Compound	System	Theory	net Bader charge of the carbon atom in the ground state [e]	Q_Bader of C (final state, incl. core-hole charge) [e]	max–min spread in initial-state C 1s chemical shifts among like atoms [eV]
gaseous bis(dimethylamino)dimethylsilane (SiMe2(NMe2)2)	C atom (bonded to 3 H and N; one of 4 alike), one molecule in free space	r2SCAN on r2SCAN+rVV10 geometries	0.46	-0.73	0.07